At the LDA level, charge-compensated Al-doped tetragonal HfO2 (P42/nmc) with Al on 6.25% of cation sites and vacancies on 1.56% of O sites (in-plane cell vectors of the polar phase's (111) plane scaled by -2% biaxial strain, own orientation of lowest energy, one special quasi-random Hf30Al2O63 cell) (remark: not checked against measurements; the tetragonal cell is distorted, and is tetragonal only on average) shows a mean optical permittivity of 5.02.
According to r2SCAN+rVV10, polar orthorhombic (space group No. 29) ZrO2 co-substituted with Y (12.5% of cation sites) and Ti (6.25% of cation sites) plus compensating O-site vacancies (3.12% of O sites) (fully relaxed Zr26Y4Ti2O62 supercell, one special quasi-random structure) (remark: not checked against measurements; the polar phase is strongly distorted) has a mean optical permittivity of 4.96.
According to LDA, tetragonal (P42/nmc) Hf0.5Zr0.5O2 with Y on 12.5% of the cation sites, Ce on 6.25% of the cation sites and compensating vacancies on 3.12% of the O sites (stress-free, one quasi-random Hf13Zr13Y4Ce2O62 cell) (remark: not checked against measurements; the tetragonal cell is distorted, and is tetragonal only on average; nearer to cubic than to tetragonal) has a mean optical permittivity of 5.39.
At the HSE06 level, polar orthorhombic (Pca21) ZrO2 with Sn on 6.25% of the cation sites (fully relaxed Zr30Sn2O64 supercell, one special quasi-random structure) (remark: not checked against measurements) shows a mean optical permittivity of 4.65.
According to r2SCAN, charge-compensated La-doped tetragonal Hf0.5Zr0.5O2 (P42/nmc) with La on 12.5% of cation sites and vacancies on 3.12% of O sites (in-plane cell vectors of the polar phase's (001) plane scaled by -2% biaxial strain, own orientation of lowest energy, one special quasi-random Hf14Zr14La4O62 cell) (remark: not checked against measurements; the tetragonal cell is distorted, and is tetragonal only on average) has a mean optical permittivity of 4.82.
At the LDA level, tetragonal (P42/nmc) HfO2 with Y on 12.5% of the cation sites and compensating vacancies on 3.12% of the O sites, with the dopants clustered on neighbouring sites (fully relaxed Hf28Y4O62 supercell) (remark: not checked against measurements; the cell is held, and may deform if free) shows a mean optical permittivity of 5.08.
According to HSE06, monoclinic (P21/c) ZrO2 with Y on 12.5% of the cation sites and Mo on 6.25% of the cation sites (stress-free, one quasi-random Zr26Y4Mo2O64 cell) (remark: not checked against measurements) has a mean optical permittivity of 4.56.
According to HSE06, ZrO2 in the tetragonal P42/nmc phase with 3.12% anion-site N substitution and compensating vacancies on 1.56% of the O sites (fully relaxed Zr32O61N2 supercell) (remark: not checked against measurements) has a mean optical permittivity of 4.83.
According to PBEsol, polar o-ZrO2 with 12.5% of the cations replaced by B and 3.12% of the O sites left vacant as compensation (fully relaxed Zr28B4O62 supercell, one special quasi-random structure) (remark: not checked against measurements; the polar phase is strongly distorted) has a mean optical permittivity of 5.08.
At the r2SCAN+rVV10 level, polar orthorhombic (Pca21) HfO2 with Lu on 12.5% of the cation sites and Nb on 12.5% of the cation sites (stress-free, one quasi-random Hf24Lu4Nb4O64 cell) (remark: not checked against measurements) shows a mean optical permittivity of 4.91.
According to HSE06, polar o-Hf0.5Zr0.5O2 with 18.8% of the cations replaced by Y and 4.69% of the O sites left vacant as compensation (fully relaxed Hf13Zr13Y6O61 supercell, one special quasi-random structure) (remark: not checked against measurements; the polar phase is strongly distorted; a more distorted form of the stress-free polar phase is lower) has a mean optical permittivity of 4.34.
According to r2SCAN, polar orthorhombic (Pca21) ZrO2 with Mo on 6.25% of the cation sites and compensating vacancies on 3.12% of the cation sites (stress-free, one quasi-random Zr29Mo2O64 cell) (remark: not checked against measurements) has a mean optical permittivity of 5.18.